DFT results

We ran kinetic Monte Carlo on PET-MAD (a learned potential) on O/Zr(0001) (10 L O$_{2}$ at 450 K) and found that its O adatom coverage is 0.82 ML.